Formula & Symmetry & Functional & Result \\
\hline
Y$_{4}$AsPTe$_{2}$ & P2/m, No. 10 & r2SCAN+rVV10 & unscreened plasma energy of the conduction electrons 3.86 eV; lowest principal unscreened plasma frequency 2.81 eV; energy of the lowest-lying plasmon 16.26 eV; solar absorptance α$_{s}$ (opaque) 62 %; light transmittance τ$_{v}$ of a 10 nm layer 57 %; hyperbolic window width 0.48 eV \\
intermetallic LiErSn & P6$_{3}$mc, No. 186 & r²SCAN & unscreened plasma energy of the conduction electrons 1.96 eV; lowest principal unscreened plasma frequency 1.76 eV; energy of the lowest-lying plasmon 13.50 eV; solar absorptance α$_{s}$ (opaque) 53 %; light transmittance τ$_{v}$ of a 10 nm layer 27 %; hyperbolic window width 0.00 eV \\
HfCoSi$_{2}$ (hafnium cobalt silicide) & Immm, No. 71 & r²SCAN & unscreened plasma energy of the conduction electrons 2.53 eV; lowest principal unscreened plasma frequency 1.98 eV; energy of the lowest-lying plasmon 20.27 eV; solar absorptance α$_{s}$ (opaque) 48 %; light transmittance τ$_{v}$ of a 10 nm layer 23 %; hyperbolic window width 0.00 eV \\
SrPt3 & R-3m & r²SCAN & unscreened plasma energy of the conduction electrons 3.33 eV; lowest principal unscreened plasma frequency 2.32 eV; plasmonic quality factor −ε$_{1}$/ε$_{2}$ at 633 nm 0.37; solar absorptance α$_{s}$ (opaque) 37 %; light transmittance τ$_{v}$ of a 10 nm layer 22 %; hyperbolic window width 0.00 eV \\
intermetallic Mg$_{4}$Rh$_{5}$Sn & P4/mmm, No. 123 & r²SCAN & unscreened plasma energy of the conduction electrons 5.26 eV; lowest principal unscreened plasma frequency 4.09 eV; energy of the lowest-lying plasmon 15.97 eV; plasmonic quality factor −ε$_{1}$/ε$_{2}$ at 633 nm 0.35; solar absorptance α$_{s}$ (opaque) 37 %; light transmittance τ$_{v}$ of a 10 nm layer 32 % \\
Y$_{4}$InTe$_{3}$ (yttrium indium telluride) & Cmmm, No. 65 & r2SCAN+rVV10 & unscreened plasma energy of the conduction electrons 3.41 eV; lowest principal unscreened plasma frequency 3.27 eV; energy of the lowest-lying plasmon 15.15 eV; solar absorptance α$_{s}$ (opaque) 58 %; light transmittance τ$_{v}$ of a 10 nm layer 46 %; hyperbolic window width 0.00 eV \\
intermetallic Ba$_{3}$Pd$_{7}$In$_{2}$ & R$\bar{3}$m, No. 166 & r²SCAN & unscreened plasma energy of the conduction electrons 3.19 eV; lowest principal unscreened plasma frequency 2.69 eV; energy of the lowest-lying plasmon 20.07 eV; solar absorptance α$_{s}$ (opaque) 46 %; light transmittance τ$_{v}$ of a 10 nm layer 28 %; hyperbolic window width 0.00 eV \\
HfPdAuIn & F-43m & r²SCAN & unscreened plasma energy of the conduction electrons 5.25 eV; energy of the lowest-lying plasmon 12.68 eV; plasmonic quality factor −ε$_{1}$/ε$_{2}$ at 633 nm 0.16; solar absorptance α$_{s}$ (opaque) 45 %; light transmittance τ$_{v}$ of a 10 nm layer 35 %; interband ε$_{2}$ averaged over 800–2500 nm 24 \\